DFT results

At the HSE level, hafnium on the aluminum site (Hf_Al) in luzonite-type Ga₃AlAs₄ (alloy with an ordered atomic arrangement) shows a distance from the Hf atom to its nearest neighbour, As (charge +1) of 2.59 Å, a displacement of the Hf atom from the lattice site (charge +1) of 0.02 Å, a distance from the Hf atom to its nearest neighbour, As (charge 0) of 2.60 Å and a displacement of the Hf atom from the lattice site (charge 0) of 0.01 Å.